Relaxed structures from a DFT study of Be on Ga's site at the Ga core of the Lomer edge dislocation in GaAs (F-43m)

They can include metastable forms and reference structures, such as a clean host or a free molecule. Learned potentials proposed many of the starting structures, and made any amorphous part.

The defect in the dipole's cell (As280BeGa279, charge -1), relaxed in r2SCAN:
560
Lattice="19.9079 -20.1493 -2.0116 19.9108 20.1493 1.9971 0 0 16.0337" pbc="T T T"
Ga 1.523 -0.775 -0.059
Ga 19.947 -18.018 -0.015
As 22.038 -16.571 -0.011
As 18.075 -16.518 -0.009
Ga 20.439 -12.258 -0.01
Ga 24.43 -12.291 -0.011
Ga 16.547 -12.149 -0.009
Ga 12.63 -11.979 -0.006
As 26.511 -10.888 -0.011
As 18.532 -10.758 -0.007
As 22.452 -10.817 -0.01
As 10.615 -10.673 -0.004
As 14.64 -10.682 -0.007
Ga 8.627 -6.671 -0.004
Ga 12.594 -6.674 -0.005
Ga 16.494 -6.564 -0.006
Ga 20.366 -6.478 -0.008
Ga 24.379 -6.47 -0.01
Ga 28.474 -6.377 -0.011
Ga 32.592 -6.375 -0.013
As 10.612 -5.361 -0.005
As 6.723 -5.22 -0.006
As 14.5 -5.223 -0.005
As 18.353 -5.038 -0.007
As 22.317 -5.029 -0.009
As 26.358 -4.976 -0.01
As 34.701 -4.972 -0.016
As 30.531 -4.853 -0.012
Ga 9.389 -1.236 -0.006
Ga 11.824 -1.235 -0.005
Ga 5.531 -0.823 -0.01
Ga 15.672 -0.82 -0.007
Ga 19.689 -0.742 -0.008
Ga 23.727 -0.698 -0.009
Ga 37.332 -0.702 -0.022
Ga 27.821 -0.62 -0.011
Ga 33.242 -0.62 -0.014
As 19.551 -19.408 1.997
Ga 22.254 -15.153 1.996
Ga 18.291 -15.104 1.997
As 20.327 -13.678 1.996
As 24.343 -13.743 1.995
As 16.477 -13.523 1.998
Ga 18.528 -9.365 1.997
Ga 22.454 -9.372 1.995
Ga 26.502 -9.398 1.994
Ga 10.613 -9.329 2
Ga 14.626 -9.336 1.998
As 8.604 -8.014 2
As 12.624 -8.017 1.999
As 16.577 -7.935 1.998
As 20.469 -7.902 1.996
As 24.464 -7.932 1.994
As 28.513 -7.876 1.993
Ga 10.611 -4.028 2
Ga 6.837 -3.86 1.999
Ga 14.381 -3.862 1.999
Ga 18.157 -3.625 1.997
Ga 22.129 -3.597 1.995
Ga 26.223 -3.519 1.994
Ga 34.839 -3.519 1.991
Ga 30.535 -3.359 1.992
As 8.787 -2.512 1.999
As 12.435 -2.51 2
As 5.112 -2.214 2
As 16.107 -2.213 1.997
As 20.047 -2.149 1.997
As 24.058 -2.118 1.995
As 36.994 -2.118 1.988
As 28.225 -2.023 1.994
As 32.833 -2.023 1.991
Ga 8.171 1.904 1.998
Ga 13.045 1.912 1.998
Ga 4.04 2.082 1.991
Ga 17.177 2.099 1.997
Ga 21.191 2.147 1.996
Ga 25.129 2.207 1.996
Ga 35.925 2.201 1.988
Ga 28.793 2.682 1.993
Ga 32.26 2.68 1.992
As 10.615 3.105 1.999
As 6.23 3.461 1.999
As 14.991 3.467 1.998
As 19.096 3.584 1.997
As 23.068 3.638 1.996
As 26.77 3.933 1.994
As 34.283 3.93 1.991
As 30.527 4.278 1.993
Ga 8.6 7.712 1.999
Ga 12.636 7.719 1.999
Ga 16.712 7.868 1.998
Ga 20.703 7.903 1.997
Ga 24.595 8.011 1.995
Ga 28.51 8.173 1.994
As 10.617 9.242 2
As 14.633 9.268 1.998
As 18.689 9.339 1.998
As 22.61 9.399 1.995
As 26.503 9.473 1.995
Ga 24.633 13.6 1.989
Ga 16.778 13.692 1.994
Ga 20.773 13.683 1.996
As 18.83 15.138 1.984
As 22.777 15.128 1.983
Ga 19.947 -18.018 4.009
As 22.038 -16.571 4.002
As 18.075 -16.518 4.002
Ga 20.439 -12.258 4.003
Ga 24.43 -12.291 4.001
Ga 16.546 -12.149 4.005
Ga 12.63 -11.979 4.004
As 26.51 -10.888 3.998
As 18.531 -10.758 4.002
As 22.452 -10.817 4
As 10.615 -10.672 4.004
As 14.64 -10.682 4.004
Ga 8.628 -6.671 4.005
Ga 12.595 -6.674 4.003
Ga 16.494 -6.565 4.002
Ga 20.366 -6.478 4
Ga 24.379 -6.471 3.999
Ga 28.473 -6.378 3.998
Ga 32.589 -6.377 3.997
As 10.613 -5.361 4.004
As 6.723 -5.221 4.005
As 14.501 -5.224 4.003
As 18.353 -5.038 4.001
As 22.317 -5.029 4
As 26.358 -4.976 3.998
As 34.697 -4.974 3.996
As 30.529 -4.854 3.997
Ga 9.391 -1.238 4.004
Ga 11.826 -1.236 4.004
Ga 1.533 -0.752 4.008
Ga 5.54 -0.827 4.007
Ga 15.673 -0.821 4.002
Ga 19.689 -0.742 4.001
Ga 23.727 -0.698 3.999
Ga 37.325 -0.704 3.995
Ga 27.82 -0.62 3.998
Ga 33.238 -0.621 3.996
As 7.741 0.527 4.006
As 13.478 0.53 4.003
As 3.667 0.692 4.008
As 17.552 0.695 4.001
As 21.584 0.745 4
As 25.622 0.818 4
As 35.431 0.815 3.994
As 29.283 1.345 3.998
As 31.771 1.343 3.997
Ga 10.615 4.631 4.004
Ga 6.397 4.9 4.006
Ga 14.83 4.911 4.003
Ga 18.884 5.01 4.001
Ga 22.85 5.055 4.001
Ga 26.679 5.308 3.998
Ga 34.373 5.303 3.996
Ga 30.526 5.578 3.997
As 8.578 6.209 4.005
As 12.652 6.214 4.004
As 16.795 6.413 4.002
As 20.813 6.478 4.001
As 24.665 6.633 3.999
As 28.516 6.838 3.999
As 32.537 6.836 3.996
Ga 10.621 10.746 4.004
Ga 14.648 10.76 4.002
Ga 18.689 10.786 4.002
Ga 22.61 10.795 3.999
Ga 26.51 10.823 3.997
As 16.682 12.226 3.999
As 24.56 12.226 3.994
As 12.633 12.275 4.003
As 20.67 12.254 3.999
Ga 22.971 16.525 3.997
Ga 19.018 16.553 3.997
As 21.089 18.006 3.985
As 19.553 -19.409 6.013
Ga 22.256 -15.157 6.014
Ga 18.296 -15.113 6.015
As 20.329 -13.68 6.006
As 24.343 -13.743 6.005
As 16.482 -13.528 6.009
Ga 18.529 -9.364 6.006
Ga 22.454 -9.371 6.004
Ga 26.502 -9.397 6.003
Ga 10.612 -9.329 6.009
Ga 14.625 -9.334 6.007
As 8.604 -8.014 6.01
As 12.623 -8.016 6.008
As 16.577 -7.934 6.007
As 20.47 -7.902 6.005
As 24.464 -7.931 6.003
As 28.513 -7.876 6.002
Ga 10.611 -4.028 6.009
Ga 6.837 -3.86 6.011
Ga 14.382 -3.862 6.008
Ga 18.157 -3.625 6.005
Ga 22.129 -3.597 6.004
Ga 26.223 -3.52 6.002
Ga 34.839 -3.519 6.002
Ga 30.535 -3.359 6.002
As 8.787 -2.512 6.009
As 12.435 -2.511 6.01
As 5.112 -2.214 6.014
As 16.107 -2.213 6.006
As 20.047 -2.149 6.005
As 24.058 -2.118 6.004
As 36.994 -2.118 6.002
As 28.225 -2.023 6.002
As 32.833 -2.023 6.001
Ga 8.171 1.904 6.013
Ga 13.045 1.912 6.007
Ga 4.041 2.082 6.025
Ga 17.177 2.099 6.005
Ga 21.191 2.147 6.004
Ga 25.129 2.206 6.004
Ga 35.925 2.201 6.001
Ga 28.793 2.682 6.002
Ga 32.261 2.68 6.001
As 10.615 3.105 6.009
As 6.23 3.462 6.013
As 14.991 3.467 6.007
As 19.096 3.584 6.006
As 23.068 3.638 6.005
As 26.77 3.933 6.003
As 34.284 3.93 6
As 30.527 4.278 6.001
Ga 8.6 7.712 6.011
Ga 12.636 7.72 6.008
Ga 16.712 7.868 6.006
Ga 20.703 7.903 6.005
Ga 24.596 8.012 6.003
Ga 28.508 8.175 6.002
As 10.617 9.242 6.009
As 14.633 9.269 6.007
As 18.689 9.339 6.006
As 22.61 9.4 6.004
As 26.501 9.477 6.003
Ga 24.639 13.59 6.003
Ga 16.77 13.683 6.007
Ga 20.772 13.676 6.006
As 18.823 15.126 6.006
As 22.782 15.115 6.005
As 22.039 -16.579 8.011
As 18.088 -16.533 8.018
Ga 20.439 -12.257 8.01
Ga 24.431 -12.291 8.01
Ga 16.545 -12.147 8.011
Ga 12.631 -11.979 8.012
As 26.511 -10.887 8.007
As 18.532 -10.757 8.01
As 22.453 -10.816 8.008
As 10.615 -10.673 8.013
As 14.639 -10.681 8.011
Ga 8.627 -6.671 8.014
Ga 12.594 -6.673 8.012
Ga 16.494 -6.564 8.011
Ga 20.366 -6.478 8.009
Ga 24.379 -6.47 8.007
Ga 28.474 -6.377 8.006
Ga 32.592 -6.375 8.006
As 10.612 -5.36 8.014
As 6.723 -5.22 8.016
As 14.5 -5.223 8.012
As 18.353 -5.038 8.01
As 22.317 -5.029 8.008
As 26.358 -4.976 8.007
As 34.7 -4.971 8.008
As 30.531 -4.853 8.007
Ga 9.389 -1.236 8.015
Ga 11.824 -1.235 8.014
Ga 5.531 -0.823 8.024
Ga 15.672 -0.82 8.01
Ga 19.689 -0.742 8.009
Ga 23.727 -0.698 8.008
Ga 37.332 -0.702 8.012
Ga 27.821 -0.62 8.007
Ga 33.242 -0.62 8.006
As 7.738 0.527 8.017
As 13.477 0.531 8.012
As 3.656 0.69 8.032
As 17.552 0.695 8.009
As 21.584 0.745 8.009
As 25.622 0.817 8.008
As 35.433 0.815 8.005
As 29.283 1.344 8.006
As 31.772 1.342 8.005
Ga 10.616 4.63 8.015
Ga 6.395 4.897 8.022
Ga 14.831 4.911 8.011
Ga 18.884 5.01 8.01
Ga 22.851 5.055 8.009
Ga 26.68 5.307 8.007
Ga 34.374 5.302 8.006
Ga 30.527 5.578 8.006
As 8.578 6.208 8.015
As 12.652 6.214 8.012
As 16.795 6.413 8.011
As 20.813 6.478 8.009
As 24.665 6.632 8.007
As 28.516 6.838 8.006
As 32.537 6.835 8.005
Ga 10.621 10.747 8.013
Ga 14.648 10.76 8.013
Ga 18.689 10.786 8.011
Ga 22.61 10.795 8.009
Ga 26.509 10.824 8.009
As 16.682 12.226 8.015
As 24.559 12.226 8.012
As 12.634 12.275 8.013
As 20.67 12.254 8.011
Ga 22.971 16.525 8.013
Ga 19.018 16.553 8.015
As 21.088 18.006 8.025
Ga 19.954 -18.048 8.052
Ga 1.523 -0.775 8.074
As 19.681 -19.514 10.013
Ga 22.254 -15.158 10.013
Ga 18.292 -15.108 10.013
As 20.328 -13.679 10.013
As 24.344 -13.744 10.012
As 16.479 -13.524 10.015
Ga 18.529 -9.364 10.014
Ga 22.454 -9.371 10.012
Ga 26.503 -9.397 10.011
Ga 10.613 -9.33 10.017
Ga 14.625 -9.335 10.015
As 8.605 -8.015 10.018
As 12.623 -8.017 10.016
As 16.577 -7.934 10.015
As 20.47 -7.902 10.013
As 24.464 -7.931 10.011
As 28.514 -7.875 10.01
Ga 10.609 -4.026 10.018
Ga 6.831 -3.855 10.02
Ga 14.38 -3.86 10.017
Ga 18.156 -3.624 10.014
Ga 22.129 -3.597 10.012
Ga 26.224 -3.519 10.011
Ga 34.855 -3.51 10.011
Ga 30.54 -3.357 10.011
As 8.784 -2.512 10.018
As 12.434 -2.509 10.019
As 5.107 -2.214 10.026
As 16.106 -2.213 10.015
As 20.046 -2.148 10.014
As 24.058 -2.118 10.012
As 37.01 -2.114 10.018
As 28.226 -2.023 10.011
As 32.84 -2.023 10.01
Ga 8.165 1.906 10.024
Ga 13.043 1.914 10.016
Ga 17.177 2.1 10.014
Ga 21.191 2.147 10.013
Ga 25.129 2.207 10.013
Ga 35.931 2.201 10.012
Ga 28.794 2.682 10.011
Ga 32.263 2.68 10.01
As 10.615 3.105 10.018
As 6.222 3.455 10.024
As 14.991 3.467 10.016
As 19.097 3.584 10.014
As 23.068 3.638 10.013
As 26.771 3.933 10.011
As 34.287 3.928 10.009
As 30.528 4.277 10.01
Ga 8.601 7.714 10.019
Ga 12.637 7.72 10.017
Ga 16.712 7.868 10.015
Ga 20.703 7.903 10.013
Ga 24.596 8.011 10.012
Ga 28.51 8.173 10.01
As 10.618 9.242 10.017
As 14.633 9.268 10.017
As 18.689 9.339 10.015
As 22.61 9.399 10.013
As 26.503 9.473 10.011
Ga 24.633 13.6 10.018
Ga 16.778 13.691 10.02
Ga 20.772 13.683 10.015
As 18.83 15.137 10.028
As 22.777 15.128 10.026
Ga 4.03 2.054 10.073
Ga 19.954 -18.048 11.974
As 22.039 -16.579 12.014
As 18.088 -16.533 12.009
Ga 20.439 -12.257 12.016
Ga 24.431 -12.291 12.014
Ga 16.546 -12.147 12.018
Ga 12.631 -11.979 12.02
As 26.511 -10.887 12.015
As 18.532 -10.757 12.019
As 22.453 -10.816 12.016
As 10.615 -10.673 12.021
As 14.639 -10.681 12.019
Ga 8.628 -6.671 12.022
Ga 12.595 -6.674 12.02
Ga 16.494 -6.564 12.019
Ga 20.366 -6.477 12.017
Ga 24.379 -6.47 12.015
Ga 28.475 -6.377 12.014
Ga 32.594 -6.373 12.014
As 10.613 -5.361 12.021
As 6.723 -5.222 12.022
As 14.501 -5.223 12.02
As 18.353 -5.038 12.018
As 22.317 -5.029 12.017
As 26.359 -4.975 12.015
As 34.703 -4.97 12.013
As 30.532 -4.853 12.014
Ga 9.381 -1.232 12.021
Ga 11.818 -1.231 12.021
Be 1.475 -0.778 12.025
Ga 5.485 -0.791 12.024
Ga 15.671 -0.82 12.019
Ga 19.689 -0.742 12.018
Ga 23.727 -0.698 12.016
Ga 37.39 -0.671 12.011
Ga 27.821 -0.62 12.015
Ga 33.255 -0.618 12.013
As 7.724 0.525 12.023
As 13.476 0.531 12.019
As 3.544 0.632 12.025
As 17.551 0.695 12.018
As 21.584 0.745 12.017
As 25.622 0.818 12.017
As 35.453 0.807 12.011
As 29.286 1.343 12.014
As 31.777 1.341 12.013
Ga 10.617 4.632 12.021
Ga 6.399 4.898 12.023
Ga 14.831 4.911 12.02
Ga 18.884 5.01 12.018
Ga 22.851 5.055 12.017
Ga 26.68 5.307 12.015
Ga 34.374 5.302 12.013
Ga 30.527 5.577 12.014
As 8.58 6.21 12.022
As 12.653 6.215 12.021
As 16.795 6.413 12.019
As 20.814 6.478 12.018
As 24.665 6.632 12.016
As 28.517 6.838 12.015
As 32.537 6.835 12.013
Ga 10.622 10.748 12.022
Ga 14.65 10.761 12.021
Ga 18.691 10.788 12.019
Ga 22.609 10.796 12.017
Ga 26.511 10.821 12.015
As 16.683 12.227 12.022
As 24.562 12.221 12.017
As 12.635 12.276 12.022
As 20.671 12.255 12.019
Ga 19.066 16.592 12.025
Ga 22.938 16.562 12.029
As 21.091 18.078 12.141
As 19.554 -19.41 14.014
Ga 22.256 -15.157 14.011
Ga 18.296 -15.113 14.012
As 20.329 -13.68 14.02
As 24.343 -13.743 14.019
As 16.482 -13.528 14.02
Ga 18.529 -9.364 14.022
Ga 22.454 -9.371 14.02
Ga 26.502 -9.397 14.019
Ga 10.613 -9.33 14.025
Ga 14.625 -9.334 14.023
As 8.605 -8.015 14.026
As 12.623 -8.017 14.024
As 16.577 -7.934 14.023
As 20.47 -7.902 14.021
As 24.464 -7.931 14.019
As 28.514 -7.876 14.018
Ga 10.609 -4.027 14.024
Ga 6.831 -3.855 14.023
Ga 14.38 -3.861 14.024
Ga 18.156 -3.624 14.022
Ga 22.129 -3.597 14.021
Ga 26.224 -3.519 14.019
Ga 34.855 -3.51 14.015
Ga 30.54 -3.357 14.017
As 8.784 -2.513 14.024
As 12.434 -2.509 14.024
As 5.107 -2.214 14.022
As 16.106 -2.213 14.023
As 20.046 -2.148 14.022
As 24.058 -2.118 14.021
As 37.01 -2.114 14.005
As 28.226 -2.023 14.019
As 32.84 -2.023 14.016
Ga 8.165 1.906 14.021
Ga 13.043 1.914 14.023
Ga 4.031 2.054 13.976
Ga 17.177 2.1 14.022
Ga 21.191 2.147 14.021
Ga 25.129 2.207 14.021
Ga 35.931 2.201 14.01
Ga 28.794 2.682 14.018
Ga 32.263 2.68 14.017
As 10.615 3.105 14.024
As 6.222 3.456 14.022
As 14.991 3.467 14.024
As 19.097 3.585 14.022
As 23.068 3.638 14.022
As 26.771 3.933 14.019
As 34.287 3.928 14.016
As 30.528 4.277 14.018
Ga 8.601 7.714 14.025
Ga 12.637 7.72 14.025
Ga 16.713 7.869 14.023
Ga 20.703 7.903 14.022
Ga 24.595 8.011 14.02
Ga 28.51 8.173 14.019
As 10.618 9.243 14.026
As 14.633 9.268 14.024
As 18.69 9.339 14.023
As 22.61 9.399 14.021
As 26.503 9.474 14.02
Ga 24.636 13.594 14.02
Ga 16.783 13.695 14.024
Ga 20.773 13.687 14.022
As 18.831 15.141 14.022
As 22.784 15.119 14.021
As 21.092 18.077 15.903
As 7.738 0.527 16.028
As 13.477 0.531 16.027
As 3.656 0.691 16.017
As 17.552 0.695 16.026
As 21.584 0.745 16.025
As 25.622 0.817 16.025
As 35.434 0.815 16.017
As 29.283 1.345 16.023
As 31.772 1.342 16.021
Ga 10.616 4.63 16.027
Ga 6.396 4.898 16.024
Ga 14.831 4.911 16.027
Ga 18.884 5.01 16.026
Ga 22.85 5.055 16.026
Ga 26.68 5.307 16.023
Ga 34.374 5.302 16.019
Ga 30.527 5.578 16.022
As 8.578 6.208 16.028
As 12.652 6.214 16.029
As 16.795 6.413 16.027
As 20.813 6.478 16.026
As 24.665 6.632 16.024
As 28.517 6.838 16.023
As 32.538 6.835 16.021
Ga 10.622 10.748 16.029
Ga 14.65 10.761 16.028
Ga 18.691 10.788 16.027
Ga 22.61 10.795 16.025
Ga 26.512 10.821 16.024
As 16.683 12.226 16.026
As 24.562 12.221 16.023
As 12.635 12.276 16.029
As 20.671 12.255 16.025
Ga 19.066 16.592 16.02
Ga 22.939 16.561 16.013
